Relaxed structures from a DFT study of an O vacancy near the interface of Al2O3 on Ga-terminated GaAs(001)

They can include metastable forms and reference structures, such as a clean host or a free molecule. Learned potentials proposed many of the starting structures, and made any amorphous part.

A periodic cell (Al56As48Ga56H2O94), relaxed in HSE06:
256
Lattice="11.3358 0 0 0 11.3358 0 -0.0466 0.1965 31.2178" pbc="T T T"
Ga 8.657 8.737 0.134
O 1.662 4.096 0.212
Ga 2.609 8.759 0.331
Ga 0.204 11.225 0.289
Ga 5.265 0.52 0.5
Ga 2.878 3.014 0.966
As 9.63 4.324 1.292
As 6.909 7.448 1.387
As 1.202 7.138 1.487
As 4.373 4.71 1.731
As 4.066 10.135 1.721
As 9.888 10.122 1.696
As 6.948 1.621 1.797
As 1.307 1.429 1.865
Ga 8.328 5.807 2.795
Ga 11.126 3.07 2.893
Ga 2.677 5.858 3.034
Ga 11.255 8.591 3.032
Ga 5.588 8.733 3.034
Ga 8.428 0.168 3.117
Ga 5.641 3.149 3.182
Ga 2.709 0.108 3.284
As 1.258 4.401 4.41
As 9.747 7.191 4.365
As 4.123 7.304 4.441
As 4.165 1.645 4.517
As 9.82 1.65 4.463
As 7.066 4.534 4.518
As 6.988 10.096 4.504
As 1.274 9.988 4.566
Ga 11.194 5.821 5.84
Ga 5.581 0.206 5.926
Ga 11.213 0.174 5.885
Ga 2.684 3.018 5.897
Ga 8.421 3.032 5.917
Ga 5.541 5.888 5.877
Ga 8.403 8.621 5.872
Ga 2.748 8.646 5.959
As 1.306 1.562 7.328
As 7.005 1.609 7.337
As 4.146 4.43 7.293
As 9.835 4.419 7.34
As 1.294 7.215 7.314
As 6.975 7.248 7.334
As 4.164 10.097 7.336
As 9.816 10.063 7.295
Ga 8.42 0.148 8.725
Ga 5.555 3.01 8.742
Ga 2.738 5.825 8.733
Ga 11.242 8.662 8.742
Ga 2.734 0.149 8.762
Ga 11.229 2.976 8.752
Ga 8.393 5.812 8.752
Ga 5.575 8.674 8.76
As 1.337 4.387 10.133
As 9.827 1.535 10.183
As 4.168 1.561 10.165
As 6.986 4.392 10.194
As 4.146 7.249 10.174
As 9.815 7.238 10.157
As 1.333 10.053 10.202
As 7.019 10.078 10.157
Ga 11.268 5.814 11.531
Ga 5.609 0.14 11.578
Ga 11.26 0.142 11.632
Ga 8.378 2.915 11.611
Ga 2.724 2.965 11.559
Ga 5.577 5.843 11.597
Ga 8.409 8.652 11.594
Ga 2.748 8.636 11.66
As 4.13 4.386 12.948
As 9.879 4.351 12.915
As 1.359 1.569 13.043
As 1.309 7.162 13.04
As 6.968 7.289 13.036
As 9.859 10.012 13.04
As 4.237 10.074 13.028
As 6.976 1.498 13.094
Ga 8.471 5.791 14.243
Ga 2.861 0.185 14.432
Ga 5.471 2.979 14.403
Ga 11.261 3.013 14.438
Ga 2.757 5.735 14.447
Ga 11.291 8.618 14.493
Ga 8.418 11.346 14.489
Ga 5.535 8.648 14.584
As 6.988 4.46 15.587
As 9.865 1.508 15.806
As 9.837 7.06 15.829
As 1.575 9.976 15.783
As 4.003 7.222 15.894
As 4.117 1.651 15.994
As 1.36 4.322 15.964
As 7.085 9.97 16.083
Ga 8.209 2.898 16.909
Ga 0.218 0.196 16.987
Ga 5.622 5.849 17.05
Ga 5.808 0.395 17.244
Ga 0.164 5.974 17.339
Ga 8.215 8.034 17.357
Ga 2.391 2.711 17.61
Ga 2.658 8.568 17.696
O 6.99 1.773 17.906
O 0.914 7.672 17.92
O 6.678 7.173 17.97
H 5.024 4.792 18.053
O 1.3 1.224 18.195
O 11.182 10.401 18.444
O 8.706 3.674 18.483
O 4.32 8.359 18.68
O 4.804 11.203 18.717
Al 11.12 8.695 18.83
O 11.262 5.061 18.936
O 9.441 8.007 18.875
O 2.849 3.853 19.02
O 2.333 9.957 19.224
Al 7.557 2.409 19.518
Al 5.838 7.593 19.568
Al 1.139 11.271 19.558
Al 10.039 3.85 19.696
Al 4.026 9.714 19.816
Al 5.227 0.746 20.142
O 6.393 3.749 20.105
Al 4.402 3.997 20.109
Al 1.393 4.726 20.135
O 6.939 0.716 20.339
O 9.151 2.267 20.316
O 4.957 6.036 20.26
O 1.906 6.561 20.307
O 0.358 3.143 20.354
O 7.375 6.876 20.416
O 6.088 9.269 20.476
Al 8.912 7.661 20.596
O 0.002 8.565 20.606
O 4.372 2.188 20.729
Al 7.244 5.169 20.834
O 10.922 11.243 20.801
O 9.059 4.873 20.889
O 1.881 0.855 21.003
Al 3.492 6.659 21.06
O 8.762 9.332 21.145
O 3.841 8.412 21.197
Al 7.353 10.464 21.228
O 4.294 10.975 21.216
O 3.111 4.616 21.293
Al 9.758 1.089 21.364
Al 0.596 7.04 21.431
Al 10.432 9.764 21.62
Al 0.919 2.175 21.665
O 0.33 5.258 21.663
Al 3.399 1.147 21.86
O 9.927 7.102 22.064
O 8.591 0.206 22.242
Al 5.037 9.239 22.269
Al 10.018 5.23 22.41
O 10.791 1.823 22.621
O 6.787 5.172 22.558
O 2.2 2.68 22.821
O 3.58 6.501 22.934
O 6.49 10.29 22.868
Al 3.022 4.428 23.043
O 1.096 7.641 23.043
O 6.054 7.836 23.07
O 6.708 2.077 23.299
O 9.051 3.825 23.346
Al 5.417 6.143 23.35
O 10.8 9.632 23.352
O 4.017 0.799 23.498
Al 7.262 3.765 23.553
O 4.666 4.323 23.638
O 3.73 9.355 23.64
Al 7.693 0.3 23.774
Al 2.69 7.85 23.82
Al 10.702 7.58 23.858
Al 9.867 2.416 24.01
O 10.679 5.785 24.038
Al 7.153 8.825 24.112
O 1.526 0.618 24.276
Al 5.376 1.563 24.301
Al 0.431 10.593 24.515
Al 3.113 10.844 24.504
Al 1.566 2.509 24.609
O 2.067 4.383 24.559
O 8.274 10.136 24.577
O 8.824 7.763 24.702
O 8.792 1.346 24.84
O 11.194 3.035 24.962
O 5.299 6.239 25.105
O 6.456 0.434 25.235
O 6.846 4.186 25.2
O 1.813 9.672 25.155
Al 5.042 4.399 25.421
Al 10.9 4.754 25.405
O 4.717 2.592 25.538
O 2.366 7.135 25.507
Al 9.517 9.335 25.511
O 11.081 8.136 25.601
O 6.133 8.902 25.661
O 10.627 10.738 25.824
Al 2.275 5.401 26.013
O 4.029 11.331 25.99
O 9.429 5.092 26.333
Al 1.389 8.4 26.317
Al 7.819 1.095 26.417
O 2.058 2.243 26.366
Al 5.883 7.271 26.366
Al 5.668 10.458 26.418
Al 8.981 7.05 26.505
Al 3.731 1.682 26.617
O 3.777 4.797 26.661
O 0.666 5.173 26.736
Al 7.634 4.525 26.786
O 7.364 6.451 26.823
O 7.942 2.72 27.032
O 8.898 8.867 27.097
Al 10.565 11.039 27.547
O 4.677 7.149 27.648
O 6.659 11.454 27.642
O 9.089 0.611 27.749
Al 0.884 2.252 27.759
O 6.071 4.44 27.849
O 2.17 8.872 27.916
O 4.862 9.754 27.947
O 0.744 0.498 28.001
O 10.693 3.099 27.981
O 9.967 6.882 27.991
Al 10.394 5.134 28.086
O 4.346 1.639 28.239
Al 4.547 5.419 28.252
Al 9.037 2.585 28.412
Al 3.842 8.417 28.518
O 11.057 9.643 28.485
O 8.625 4.475 28.681
Al 9.674 8.51 28.758
Al 4.881 11.297 28.779
Al 1.444 10.312 28.923
O 1.882 2.811 29.096
O 3.078 5.365 29.155
Al 7.709 11.432 29.222
O 3.062 11.224 29.321
Al 6.945 4.665 29.411
Al 3.131 1.67 29.55
O 0.097 5.332 29.552
O 8.443 9.827 29.674
O 8.326 1.744 29.829
Al 1.704 4.559 29.759
O 5.715 5.875 29.767
O 6.021 11.43 30.116
H 10.918 0.831 30.267
O 3.825 8.102 30.31
O 9.766 7.725 30.464
O 1.26 10.033 30.697
O 3.919 1.992 31.059
Ga 10.806 6.221 31.125
Ga 7.726 3.129 31.171
Ga 5 6.709 31.204

A periodic cell (Al56As48Ga56H2O94), relaxed in HSE06:
256
Lattice="11.3358 0 0 0 11.3358 0 -0.0466 0.1965 31.2178" pbc="T T T"
Ga 10.824 6.063 0.003
Ga 7.834 3.049 0.144
Ga 6.126 4.993 0.172
Ga 8.592 8.677 0.202
O 1.696 4.042 0.313
Ga 2.526 8.852 0.264
Ga 0.081 11.281 0.337
Ga 5.262 0.478 0.515
Ga 2.862 2.886 1.04
As 9.719 4.282 1.386
As 6.973 7.145 1.359
As 1.231 7.159 1.48
As 9.861 10.048 1.747
As 4.088 10.054 1.713
As 6.971 1.531 1.829
As 1.307 1.324 1.945
As 4.421 4.458 1.877
Ga 8.406 5.758 2.893
Ga 5.595 8.539 2.933
Ga 11.179 2.978 2.969
Ga 2.709 5.834 2.98
Ga 11.268 8.531 3.063
Ga 8.422 0.072 3.159
Ga 5.657 2.956 3.313
Ga 2.766 11.333 3.313
As 1.328 4.347 4.41
As 9.815 7.114 4.435
As 4.155 7.205 4.44
As 9.828 1.562 4.497
As 6.978 9.939 4.468
As 4.186 1.498 4.616
As 7.108 4.423 4.555
As 1.304 9.907 4.593
Ga 11.241 0.099 5.9
Ga 2.718 2.945 5.92
Ga 11.262 5.741 5.87
Ga 5.581 5.791 5.88
Ga 8.425 8.543 5.881
Ga 5.618 0.049 5.951
Ga 8.456 2.951 5.958
Ga 2.782 8.555 5.961
As 1.328 1.495 7.343
As 7.032 1.504 7.343
As 4.18 4.357 7.311
As 1.342 7.139 7.34
As 7 7.169 7.342
As 9.84 9.989 7.304
As 9.881 4.344 7.358
As 4.188 9.987 7.367
Ga 8.455 0.076 8.735
Ga 5.591 2.927 8.735
Ga 8.429 5.743 8.748
Ga 11.276 8.596 8.74
Ga 2.763 0.076 8.758
Ga 11.261 2.907 8.769
Ga 2.779 5.752 8.751
Ga 5.612 8.588 8.778
As 1.367 4.322 10.144
As 4.195 1.492 10.158
As 9.853 1.473 10.192
As 7.018 4.323 10.187
As 4.179 7.182 10.19
As 9.846 7.177 10.152
As 1.36 9.993 10.205
As 7.051 10.014 10.165
Ga 2.753 2.893 11.55
Ga 11.295 5.761 11.523
Ga 5.644 0.093 11.569
Ga 11.289 0.089 11.627
Ga 8.407 2.861 11.608
Ga 5.613 5.779 11.588
Ga 8.452 8.596 11.586
Ga 2.785 8.586 11.655
As 4.161 4.319 12.926
As 9.908 4.302 12.909
As 1.381 1.518 13.044
As 1.335 7.121 13.026
As 7.005 7.236 13.017
As 4.266 10.041 13.021
As 9.884 9.975 13.035
As 6.994 1.464 13.093
Ga 8.494 5.739 14.227
Ga 2.896 0.156 14.428
Ga 5.493 2.947 14.409
Ga 11.287 2.973 14.431
Ga 2.765 5.656 14.392
Ga -0.004 8.597 14.47
Ga 5.612 8.644 14.542
Ga 8.443 11.323 14.473
As 7.013 4.426 15.594
As 9.888 1.479 15.793
As 4.098 7.128 15.766
As 9.849 7.057 15.774
As 1.613 9.949 15.786
As 4.116 1.641 15.999
As 1.381 4.302 15.958
As 7.115 9.967 16.073
Ga 8.205 2.835 16.904
Ga 0.235 0.174 16.979
Ga 5.677 5.843 17.057
Ga 5.785 0.361 17.239
Ga 0.142 5.978 17.261
Ga 8.286 8.053 17.339
Ga 2.772 8.36 17.455
Ga 2.376 2.696 17.627
O 6.967 1.744 17.9
O 6.681 7.261 17.891
O 1.002 7.62 17.885
H 4.992 4.861 18.073
O 1.269 1.246 18.202
O 11.132 10.422 18.413
O 8.645 3.646 18.475
O 4.247 8.389 18.65
O 4.737 11.149 18.672
O 11.209 5.046 18.845
O 9.559 7.994 18.794
Al 11.244 8.718 18.776
O 2.791 3.789 19.128
O 2.159 9.984 19.391
Al 7.5 2.417 19.521
Al 5.909 7.739 19.512
Al 1.072 11.343 19.594
Al 9.926 3.914 19.71
Al 3.809 9.645 19.843
Al 1.269 4.738 20.013
Al 5.236 0.583 20.116
O 6.3 3.753 20.079
Al 4.386 3.762 20.152
O 6.938 0.693 20.308
O 5.204 6.207 20.254
O 2.075 6.431 20.282
O 7.454 7.028 20.302
O 9.071 2.344 20.391
O 0.278 3.198 20.388
Al 9.013 7.69 20.534
O 6.097 9.319 20.474
O 0.014 8.52 20.569
O 4.383 2.042 20.682
Al 6.981 5.376 20.71
O 8.967 5.021 20.811
O 10.91 11.291 20.761
O 1.846 0.947 21.044
O 8.812 9.391 20.998
Al 3.673 6.56 21.085
O 3.827 8.367 21.213
Al 7.394 10.464 21.213
O 4.239 10.896 21.216
Al 0.796 7.084 21.327
Al 9.752 1.133 21.359
O 3.511 4.646 21.416
O 0.251 5.4 21.525
Al 10.443 9.788 21.55
Al 0.913 2.275 21.713
Al 3.408 1.068 21.821
O 9.824 7.223 22.141
O 8.61 0.203 22.223
Al 5.06 9.254 22.242
Al 9.941 5.355 22.329
O 6.691 5.216 22.462
O 10.793 1.822 22.634
O 6.498 10.323 22.835
O 2.134 2.865 22.859
O 3.629 6.536 23.011
O 1.179 7.676 22.953
Al 3.109 4.508 23.147
O 6.036 7.868 23.113
O 6.657 2.049 23.157
O 9.051 3.85 23.195
Al 7.25 3.735 23.259
O 10.821 9.671 23.274
O 3.995 0.902 23.48
Al 5.462 6.166 23.488
O 3.765 9.439 23.624
Al 7.653 0.306 23.723
Al 10.835 7.636 23.712
Al 2.739 7.937 23.796
O 4.687 4.443 23.878
Al 9.839 2.472 23.97
O 10.66 5.857 23.976
Al 7.106 8.816 24.209
O 1.49 0.73 24.286
Al 5.372 1.679 24.298
Al 0.379 10.699 24.453
Al 3.085 10.932 24.467
Al 1.512 2.636 24.633
O 2.042 4.481 24.619
O 8.264 10.155 24.565
O 8.776 1.368 24.794
O 6.948 4.059 24.917
O 11.116 3.15 24.96
O 8.51 7.767 24.959
O 1.768 9.715 24.979
O 6.439 0.494 25.197
O 5.584 6.309 25.259
Al 10.84 4.882 25.38
O 2.334 7.208 25.482
O 11.015 8.18 25.461
Al 9.486 9.335 25.508
O 4.767 2.656 25.619
Al 5.212 4.476 25.652
O 6.05 9.015 25.701
O 10.62 10.748 25.819
O 3.965 11.44 25.954
Al 2.234 5.483 26.064
Al 1.319 8.502 26.19
O 9.29 5.203 26.277
Al 7.859 1.009 26.411
O 2.006 2.339 26.396
Al 7.802 4.2 26.368
Al 5.596 10.592 26.39
Al 5.832 7.457 26.534
Al 3.69 1.77 26.628
O 0.568 5.285 26.742
Al 8.839 7.186 26.66
O 3.752 4.911 26.756
O 8.069 2.636 27.005
O 6.283 4.588 27.223
O 8.989 9.02 27.171
O 7.267 6.931 27.495
O 6.645 0.177 27.616
Al 10.504 11.004 27.564
O 4.505 7.288 27.682
O 2.035 9.084 27.716
Al 0.819 2.297 27.79
O 9.045 0.572 27.85
O 4.787 9.887 27.867
O 0.639 0.56 28.019
O 10.644 3.199 28.018
O 9.955 6.939 28.018
Al 10.4 5.202 28.14
O 4.317 1.725 28.254
Al 4.218 5.649 28.36
Al 3.651 8.649 28.407
Al 8.984 2.724 28.51
Al 7.053 5.465 28.529
O 11.03 9.697 28.599
O 8.597 4.578 28.727
Al 4.817 11.363 28.791
Al 9.67 8.58 28.853
Al 1.39 10.394 28.949
O 1.82 2.852 29.137
O 2.746 5.535 29.146
Al 7.68 11.47 29.231
O 2.991 11.317 29.275
O 5.63 5.569 29.545
Al 3.093 1.73 29.563
O -0.014 5.311 29.667
O 8.396 9.846 29.759
O 8.179 1.929 29.869
Al 1.582 4.553 29.875
O 3.431 8.524 30.068
O 5.993 11.458 30.095
H 10.722 0.994 30.421
O 9.744 7.724 30.507
O 1.167 10.207 30.736
O 3.91 1.959 31.073

A periodic cell (Al56As48Ga56H2O94, charge -1, net moment 1 μB), relaxed in HSE06:
256
Lattice="11.3358 0 0 0 11.3358 0 -0.0466 0.1965 31.2178" pbc="T T T"
Ga 4.881 6.523 0.022
O 1.725 4.089 0.226
Ga 8.649 8.708 0.17
Ga 2.604 8.767 0.275
Ga 0.195 11.239 0.306
Ga 5.263 0.488 0.505
Ga 2.923 2.995 1
As 9.652 4.297 1.309
As 6.953 7.344 1.391
As 1.246 7.123 1.48
As 4.078 10.087 1.719
As 9.911 10.094 1.708
As 6.959 1.575 1.806
As 4.481 4.585 1.802
As 1.34 1.407 1.879
Ga 8.359 5.789 2.812
Ga 11.154 3.038 2.902
Ga 2.747 5.792 2.992
Ga 11.273 8.542 3.031
Ga 5.636 8.665 2.994
Ga 8.446 0.129 3.116
Ga 2.735 0.059 3.286
Ga 5.624 3.021 3.261
As 1.294 4.377 4.41
As 9.784 7.145 4.398
As 4.154 7.263 4.429
As 9.838 1.615 4.47
As 7.09 4.468 4.52
As 7.003 10.047 4.502
As 4.177 1.541 4.597
As 1.292 9.944 4.567
Ga 11.233 0.136 5.88
Ga 2.699 2.979 5.902
Ga 8.446 3.002 5.924
Ga 5.57 5.84 5.858
Ga 11.235 5.784 5.851
Ga 2.777 8.6 5.944
Ga 8.425 8.584 5.868
Ga 5.609 0.122 5.962
As 1.318 1.526 7.338
As 7.029 1.568 7.346
As 4.167 4.396 7.295
As 1.326 7.182 7.326
As 6.992 7.207 7.334
As 9.833 10.03 7.3
As 9.864 4.383 7.352
As 4.18 10.032 7.365
Ga 8.441 0.116 8.728
Ga 5.574 2.975 8.734
Ga 2.764 5.791 8.735
Ga 8.413 5.78 8.746
Ga 11.263 8.631 8.736
Ga 2.751 0.113 8.76
Ga 11.246 2.94 8.759
Ga 5.595 8.619 8.771
As 1.354 4.358 10.137
As 4.183 1.531 10.166
As 9.841 1.505 10.195
As 7.001 4.362 10.195
As 4.162 7.213 10.193
As 9.83 7.212 10.157
As 1.346 10.025 10.208
As 7.034 10.046 10.16
Ga 11.283 5.79 11.526
Ga 5.623 0.113 11.573
Ga 11.275 0.116 11.634
Ga 2.74 2.938 11.555
Ga 8.39 2.89 11.608
Ga 5.595 5.811 11.601
Ga 8.425 8.627 11.591
Ga 2.761 8.611 11.661
As 9.888 4.333 12.913
As 4.14 4.363 12.95
As 1.37 1.551 13.046
As 1.317 7.142 13.042
As 6.979 7.27 13.037
As 9.869 9.992 13.043
As 4.246 10.055 13.031
As 6.983 1.477 13.094
Ga 8.481 5.776 14.238
Ga 2.875 0.174 14.43
Ga 5.481 2.961 14.4
Ga 11.269 2.999 14.432
Ga 2.768 5.718 14.441
Ga 11.298 8.601 14.491
Ga 8.426 11.33 14.485
Ga 5.54 8.627 14.581
As 6.991 4.452 15.582
As 9.868 1.5 15.8
As 9.835 7.053 15.829
As 1.578 9.972 15.781
As 4.001 7.208 15.894
As 4.117 1.651 15.994
As 1.359 4.319 15.96
As 7.085 9.963 16.08
Ga 8.217 2.896 16.901
Ga 0.222 0.196 16.98
Ga 5.62 5.836 17.047
Ga 5.814 0.399 17.233
Ga 0.162 5.977 17.332
Ga 8.206 8.031 17.35
Ga 2.385 2.721 17.608
Ga 2.652 8.581 17.688
O 6.994 1.779 17.899
O 0.91 7.677 17.915
H 5.027 4.771 18.048
O 6.669 7.168 17.965
O 1.296 1.232 18.192
O 11.178 10.405 18.438
O 8.708 3.684 18.472
O 4.316 8.381 18.66
O 4.804 11.218 18.704
Al 11.111 8.698 18.82
O 11.258 5.073 18.932
O 9.432 8.01 18.868
O 2.835 3.874 19.014
O 2.331 9.973 19.22
Al 7.552 2.427 19.51
Al 5.824 7.606 19.557
Al 1.132 11.283 19.556
Al 10.034 3.864 19.692
Al 4.03 9.735 19.802
Al 5.22 0.771 20.124
O 6.392 3.769 20.096
Al 4.392 4.03 20.096
Al 1.385 4.741 20.134
O 4.933 6.048 20.24
O 6.93 0.739 20.329
O 9.143 2.287 20.313
O 1.893 6.58 20.302
O 0.35 3.158 20.353
O 7.357 6.891 20.411
O 6.083 9.289 20.454
Al 8.894 7.677 20.588
O -0.009 8.58 20.595
O 4.362 2.213 20.704
Al 7.241 5.183 20.833
O 10.911 11.265 20.787
O 9.052 4.892 20.878
O 1.869 0.874 21.001
Al 3.478 6.679 21.058
O 8.75 9.354 21.123
O 3.846 8.43 21.176
Al 7.342 10.486 21.218
O 4.287 11.001 21.194
O 3.099 4.638 21.289
Al 9.748 1.109 21.361
Al 0.581 7.056 21.425
Al 10.418 9.782 21.601
Al 0.908 2.193 21.67
O 0.314 5.276 21.656
Al 3.395 1.171 21.837
O 9.907 7.12 22.053
O 8.576 0.226 22.232
Al 5.035 9.253 22.262
Al 10.003 5.246 22.407
O 10.777 1.84 22.62
O 6.777 5.193 22.552
O 2.183 2.712 22.818
O 3.563 6.535 22.926
O 6.481 10.31 22.851
Al 3.009 4.456 23.043
O 1.073 7.661 23.03
O 6.051 7.856 23.052
O 6.689 2.106 23.292
O 9.033 3.844 23.334
Al 5.404 6.168 23.345
O 10.781 9.661 23.327
O 4.005 0.829 23.47
Al 7.244 3.79 23.559
O 4.656 4.357 23.631
O 3.73 9.383 23.614
Al 7.68 0.324 23.768
Al 10.671 7.599 23.845
Al 2.665 7.892 23.815
Al 9.853 2.442 24.009
O 10.656 5.805 24.032
Al 7.151 8.839 24.107
O 1.509 0.65 24.27
Al 5.356 1.59 24.295
Al 0.408 10.624 24.487
Al 3.098 10.874 24.472
Al 1.552 2.546 24.614
O 2.058 4.41 24.559
O 8.265 10.16 24.567
O 8.798 7.787 24.689
O 8.78 1.368 24.832
O 11.176 3.069 24.955
O 5.294 6.272 25.094
O 1.792 9.669 25.066
O 6.442 0.463 25.217
O 6.833 4.213 25.205
Al 5.03 4.432 25.423
Al 10.878 4.787 25.414
O 4.691 2.623 25.524
O 2.343 7.159 25.49
Al 9.497 9.354 25.513
O 11.05 8.155 25.578
O 6.123 8.932 25.639
O 10.625 10.747 25.816
O 4.009 11.374 25.946
Al 2.262 5.428 26.023
O 9.407 5.124 26.338
Al 1.354 8.431 26.27
Al 7.811 1.117 26.422
O 2.035 2.273 26.367
Al 5.868 7.306 26.358
Al 5.66 10.498 26.392
Al 8.965 7.071 26.518
Al 3.71 1.711 26.61
O 3.771 4.832 26.654
O 0.649 5.202 26.732
Al 7.611 4.552 26.809
O 7.344 6.483 26.824
O 7.926 2.745 27.027
O 8.885 8.884 27.096
Al 10.551 11.061 27.542
O 4.647 7.195 27.618
O 6.67 11.469 27.619
O 9.086 0.64 27.736
Al 0.862 2.281 27.77
O 2.115 8.951 27.821
O 6.05 4.476 27.856
O 4.829 9.809 27.871
O 0.718 0.529 27.997
O 10.668 3.129 27.985
O 9.953 6.903 28.002
Al 10.37 5.153 28.113
O 4.338 1.655 28.226
Al 4.527 5.475 28.267
Al 9.008 2.606 28.419
Al 3.779 8.492 28.419
O 11.026 9.674 28.492
O 8.591 4.501 28.684
Al 9.656 8.534 28.781
Al 4.843 11.306 28.776
Al 1.418 10.34 28.92
O 1.873 2.832 29.096
O 3.021 5.409 29.105
Al 7.687 11.43 29.227
O 3.03 11.255 29.292
Al 6.899 4.701 29.442
Al 3.123 1.693 29.55
O 0.079 5.326 29.577
O 8.429 9.824 29.69
O 8.29 1.752 29.821
Al 1.7 4.576 29.777
O 5.645 5.893 29.786
O 3.69 8.298 30.149
O 5.999 11.416 30.096
H 10.886 0.877 30.311
O 9.777 7.73 30.474
O 1.232 10.07 30.691
O 3.93 1.968 31.053
Ga 7.707 3.146 31.199
Ga 10.811 6.231 31.158
